Computed values

| Formula | Symmetry | System | Method | Remark | Result |
|---|---|---|---|---|---|
| W₃MoTe₆Se₂ | P3m1 | n-type conduction | r²SCAN+SOC | The undoped crystal's own electrons and holes change the coefficient by 10 μV/K or more up to 10¹⁸ per cm³ at 300 K, up to 10¹⁹ at 600 K and up to 10²⁰ at 900 K, and the second set's often at heavier doping and lower temperature too. Those values hang on the gap, and on giving electrons and holes the same relaxation time. r2SCAN usually makes a gap too narrow. HSE06 gives these bands a gap of 0.30 eV | thermopower at room temperature for a doping level of 1e+18 cm⁻³ -169 μV K⁻¹; thermopower at room temperature for a doping level of 1e+19 cm⁻³ -235 μV K⁻¹; thermopower at room temperature for a doping level of 1e+20 cm⁻³ -64 μV K⁻¹ |
| orthorhombic MgGeN2 | Pna21 | electrons | HSE06+SOC | - | thermopower at room temperature for a doping level of 1e+18 cm⁻³ -323 μV K⁻¹; thermopower at room temperature for a doping level of 1e+19 cm⁻³ -143 μV K⁻¹; thermopower at room temperature for a doping level of 1e+20 cm⁻³ -38 μV K⁻¹ |
| LaPdScSe3 | P21/m | holes | HSE06+SOC | - | thermopower at room temperature for a doping level of 1e+18 cm⁻³ 374 μV K⁻¹; thermopower at room temperature for a doping level of 1e+19 cm⁻³ 241 μV K⁻¹; thermopower at room temperature for a doping level of 1e+20 cm⁻³ 94 μV K⁻¹; thermopower at room temperature for a doping level of 1e+21 cm⁻³ 2 μV K⁻¹ |
| KTmS2 | R-3m | electrons | r²SCAN+SOC | - | thermopower at room temperature for a doping level of 1e+18 cm⁻³ -537 μV K⁻¹; thermopower at room temperature for a doping level of 1e+19 cm⁻³ -340 μV K⁻¹; thermopower at room temperature for a doping level of 1e+20 cm⁻³ -157 μV K⁻¹; thermopower at room temperature for a doping level of 1e+21 cm⁻³ -43 μV K⁻¹ |
| BaTeS₂ | Imm2 | p-type conduction | r²SCAN+SOC | The undoped crystal's own electrons and holes change the coefficient by 10 μV/K or more up to 10¹⁸ per cm³ at 900 K, and the second set's often at heavier doping and lower temperature too. Those values hang on the gap, and on giving electrons and holes the same relaxation time. r2SCAN usually makes a gap too narrow. HSE06 gives these bands a gap of 1.64 eV | thermopower at room temperature for a doping level of 1e+18 cm⁻³ 453 μV K⁻¹; thermopower at room temperature for a doping level of 1e+19 cm⁻³ 259 μV K⁻¹; thermopower at room temperature for a doping level of 1e+20 cm⁻³ 102 μV K⁻¹; thermopower at room temperature for a doping level of 1e+21 cm⁻³ 37 μV K⁻¹ |
| YGa₂BO₆ | C2/c | p-type conduction | HSE06+SOC | - | thermopower at room temperature for a doping level of 1e+18 cm⁻³ 651 μV K⁻¹; thermopower at room temperature for a doping level of 1e+19 cm⁻³ 454 μV K⁻¹; thermopower at room temperature for a doping level of 1e+20 cm⁻³ 266 μV K⁻¹; thermopower at room temperature for a doping level of 1e+21 cm⁻³ 124 μV K⁻¹ |
| rock-salt LuN | - | n-type conduction | r²SCAN+SOC | The undoped crystal's own electrons and holes change the coefficient by 10 μV/K or more up to 10¹⁸ per cm³ at 300 K, up to 10¹⁹ at 600 K and up to 10²⁰ at 900 K, and the second set's often at heavier doping and lower temperature too. Those values hang on the gap, and on giving electrons and holes the same relaxation time. r2SCAN usually makes a gap too narrow | thermopower at room temperature for a doping level of 1e+18 cm⁻³ -297 μV K⁻¹; thermopower at room temperature for a doping level of 1e+19 cm⁻³ -212 μV K⁻¹; thermopower at room temperature for a doping level of 1e+20 cm⁻³ -71 μV K⁻¹ |
| WCoB | Pnma | p-type conduction | r²SCAN+SOC | The undoped crystal's own electrons and holes change the coefficient by 10 μV/K or more up to 10²¹ per cm³ at 300 K, up to 10²¹ at 600 K and up to 10²¹ at 900 K, and the second set's often at heavier doping and lower temperature too. Those values, of which some even have their sign reversed, hang on the overlap, and on giving electrons and holes the same relaxation time. r2SCAN can close a real gap. HSE06 gives these bands no gap | thermopower at room temperature for a doping level of 1e+18 cm⁻³ -5 μV K⁻¹; thermopower at room temperature for a doping level of 1e+19 cm⁻³ -5 μV K⁻¹; thermopower at room temperature for a doping level of 1e+20 cm⁻³ -5 μV K⁻¹; thermopower at room temperature for a doping level of 1e+21 cm⁻³ -2 μV K⁻¹ |